Calculated properties

We ran optB88-vdW on a thin (100)-oriented layer of Cu$_3$Sb (~9 Å thick) and found that its electron work function is 4.6 eV.

We ran MACE-MPA-0 (machine-learned potential) on ZrTa3C4 (P21/m) and found that its volume is 12 Å3/atom.

When oxygen-site nitrogen (site 2 of 3) in monoclinic In$_2$Si$_2$O$_7$ (C2/m) (dopant: N, 14.3%) is calculated with HSE06@PBE, the theoretical E$_{gap}$ (HOMO-LUMO) is 2.219 eV, the total spin magnetic moment of the cell is 1 μ_B and the maximum atom-resolved spin moment is 0.264 μ_B.

When tellurium-site iodine in trigonal In$_2$Ga$_2$Se$_3$Te (P3m1) (sublattice concentration 1/4) is calculated with PBE+D3(BJ), the unit-cell edge length a is 3.990 Å, the c lattice constant is 16.57 Å, the mean dopant–neighbour distance over the 3 closest atoms is 2.815 Å and the ΔV/V (per-atom volumes) is 0.144 %.

When the (10-11) surface of SrAl2Si2 (P-3m1) (13.0 Å film) is calculated with r2SCAN (remark: doubtful), the DOS within ~0.2 eV of E$_F$ is 0.035 states/eV per atom.

When a two-dimensional crystal of 1T-SnSSe (thickness of 2 layers) is calculated with PBE+D3, the cleaving energy is 0.3 J/m2.

When the (100) surface of In3P2Sb (I-4m2) (4.3 Å film) is calculated with HSE06, the IP is 5.1 eV.

When the (0 0 1) facet of rocksalt ZrN (Fm$\bar{3}$m) (6.8 Å thick) is calculated with PET-OMat-S (machine-learned potential), the surface formation energy is 1.2 J/m2.

We ran PBEsol on a neutral vacancy on the tantalum sublattice (site 1 of 2) in trigonal Ta$_2$NbWC$_4$ (P3m1) (calculated in a cell of 32 atoms) and found that its average nearest-neighbor outward relaxation at the defect site is 0.031 Å and its maximum host-atom displacement is 0.166 Å.

When the (11$\bar{2}$0) facet of trigonal PdNiAl$_3$ (P3m1) (8.1 Å thick) is calculated with PBE, the DOS within ~0.2 eV of E$_F$ is 0.384 states/eV per atom.

We ran PBEsol on the (0 0 1) facet of rocksalt KH (16.8 Å thick) and found that its vertical distance between the film's topmost and bottommost nuclei is 14.03 Å.

When the (1 0 0) facet of orthorhombic Li$_2$VAlO$_4$ (Pmmn) (8.1 Å thick) is calculated with PBEsol, the conduction band minimum below the vacuum level is 2.4 eV.

When the neutral nitrogen self-interstitial in α-Si$_3$N$_4$ (supercell of 28 atoms, under silicon-rich conditions) is calculated with r2SCAN (remark: doubtful: it includes the strain energy of another functional's geometry), the ΔE$_f$ is 7.3 eV.

When the neutral germanium self-interstitial in monoclinic Ge$_5$Si (Cm) (30-atom supercell at +1% (001) epitaxial strain) is calculated with PBE, the theoretical widest band gap in the vicinity of the Fermi level is 0.232 eV and the theoretical E$_{gap}$ (HOMO-LUMO) is 0.000 eV.

When a neutral S vacancy in Pb4SSe3 (Pmmm) (32-atom cell, from the pure elements) is calculated with PBEsol, the ΔE$_f$ is 2.2 eV.

We ran r2SCAN+D3(BJ) on germanium-site antimony in tetragonal GeCS$_4$ (I$\bar{4}$) (sublattice concentration 1/5) and found that its total spin magnetic moment of the cell is 1 μ_B and its maximum atom-resolved spin moment is 0.140 μ_B.

We ran PBEsol on sulfur-site antimony (site 6 of 10) in a sheet of Hf$_2$ZrNb$_2$S$_{10}$ (dopant: Sb, 5%) and found that its thickness d from the bottommost to the topmost atom is 3.536 Å, its mean dopant–neighbour distance over the 3 closest atoms is 2.946 Å and its per-atom area change ΔA/A$_0$ is -0.573 %.

We ran PBEsol on a two-dimensional crystal of Ta$_3$Te$_4$S$_2$ and found that its electron work function is 4.5 eV.

We ran PBEsol on tetragonal RuCuAl$_4$ (I422) and found that its unit-cell edge length a is 5.945 Å and its c lattice constant is 5.113 Å.

When tetragonal HfZrGe$_2$O$_8$ (I$\bar{4}$m2) is calculated with LDA, the effective mass of electrons is 0.53 m_e.

When the (10$\bar{1}$0) facet of wurtzite MgSe (P6$_3$mc) (14.6 Å thick) is calculated with r2SCAN, the conduction band minimum below the vacuum level is 3.3 eV.

We ran HSE06@PBE on double perovskite NaBa$_2$ReO$_6$ and found that its theoretical band gap E$_g$ is 3.5 eV.

We ran PBEsol+D3(BJ) on the (1 0 1) facet of tetragonal Bi$_2$O$_2$Te (I4/mmm) (11.4 Å thick) and found that its IP is 3.9 eV.

We ran LDA (VWN) on tetragonal Li$_8$PNH$_2$ (I$\bar{4}$) (remark: doubtful: it includes the strain energy of another functional's geometry) and found that its mixing enthalpy with respect to I41/a Li$_4$NH and I41/a Li$_4$PH is 31.81 meV atom⁻¹.